Computed values

At the PET-OMat-S (machine-learned potential) level, D019 Fe<sub>3</sub>Ga (uniaxially strained by +1.6% along [0001]) shows a lowest optical phonon at the zone centre (negative if imaginary) of 124.8 cm⁻¹.

According to HISS, Mo3Ni2 [C2/m] has a lowest optical phonon at the zone centre (negative if imaginary) of 127.2 cm⁻¹.